Calculated properties

InGaZnO₄:Nb (R3m) at a doping concentration of 7.7×10²⁰ cm⁻³ (6.25% of In replaced), Ga and Zn in separate layers, periodic neutral dopants, undoped r2SCAN lattice, site symmetry 3m, no SOC by LAK on r²SCAN geometries (remark: not checked against measurements; another form is close in energy, and other methods may prefer it) => Nb share of the CB edge 5.7 %, spin splitting at the bottom of the conduction band (E_minority − E_majority) 0.038 eV